{"compound": "fivefold site on the (011̄2) surface of GaF₃", "system": "reaction Ga(NH3)2* + 3 F* → Ga vacancy + GaF3(NH3)2(g) at a top Ga atom (originally bonded to 5 F), cell area 2.01 nm²", "method": "rev-vdW-DF2//r²SCAN+rVV10", "remark": "not checked against measurements; a state may be metastable", "etch product desorption energy [eV]": 3.92}
{"compound": "lone cobalt adatom on a pseudomorphic Zn monolayer film on Cu(111)", "method": "r²SCAN+rVV10", "remark": "not checked against measurements; the added element's arrangement is assumed", "minimum activation energy for surface diffusion by hopping [eV]": 0.045}
{"compound": "ordered In₀.₁₂₅Al₀.₈₇₅N", "space_group": "Cm, #8", "system": "Ni interstitial, alloy with an ordered atomic arrangement", "method": "DD-RSH-CAM", "remark": "a lower state may be missing; this method missed its lab check on levels", "full width at half maximum of the emission band at 300 K for hole capture at charge +1 [eV]": 0.79}
{"compound": "bare ruthenium(0001)", "system": "reaction [C2H3O2]* + Ru(dmpd)2 → dmpd* + [C2H3O2]Ru(dmpd)* (Ru(dmpd)2 = bis(2,4-dimethylpentadienyl)ruthenium) at a full inhibitor layer of acetic acid (bound by AcOH → C2H3O2* + ½ H2; 7.6 per nm²), at a gas pressure of 10 Pa, in a 1.57 nm² simulation cell", "method": "transition-state theory on r²SCAN+rVV10", "remark": "not checked against measurements; a surface atom is drawn up, over an unknown barrier; from a constrained structure, not a true saddle; its electronic state is in doubt; the final products' energy is unknown; with estimated vibrations", "base-10 logarithm of the per-site net rate in s⁻¹ at 150 °C, assuming no competing reactions": -94.9, "base-10 logarithm of the per-site net rate in s⁻¹ at 250 °C, assuming no competing reactions": -77.3, "base-10 logarithm of the per-site net rate in s⁻¹ at 350 °C, assuming no competing reactions": -65.3}
{"compound": "corundum (aluminum oxide)", "system": "Zr atom occupying an Al lattice site, charge -1, spin 1, about C3 symmetry, nucleus: O with 3 Al at 1.81 to 1.97 Å and 1 Zr at 2.23 Å, 2.23 Å from the atom with the most spin, mean of 3 alike", "method": "PBEsol on HSE06 geometries", "¹⁷O A_iso [MHz]": -2.40, "¹⁷O anisotropic HFCC A_aniso (A∥ = A_iso + 2A_aniso) [MHz]": -1.04, "¹⁷O NQCC [MHz]": 2.63, "spin-up minus spin-down electron count in the atom's Voronoi cell [electrons]": 0.049}
{"compound": "the gas-phase dissociative electron attachment e⁻ + GaH3(py) → GaH2(py) + H⁻", "system": "py: pyridine", "method": "CCSD(T)//ωB97X-D3(BJ)", "remark": "not checked against measurements", "0 K thermochemical limit for the reaction [eV]": 2.74}
{"compound": "Al on Ga's site with added F near the interface of amorphous SiO2 on amorphous InGaZnO4 (model 2)", "system": "2.3 Å into the amorphous InGaZnO4 from interface 1", "method": "HSE06", "remark": "one site in one model; includes a wider rearrangement of the stack; its depth differs with its charge; this method missed its lab check", "thermodynamic transition level ε(+2/+1) relative to the valence band maximum of amorphous InGaZnO₄ [eV]": 1.09}
{"compound": "Br-loss channel forming CHClBr⁻ in DEA to gaseous CHClBr₂", "method": "CCSD(T)//ωB97X-D3(BJ)", "remark": "not checked against measurements", "0 K thermochemical limit for the reaction [eV]": 0.94}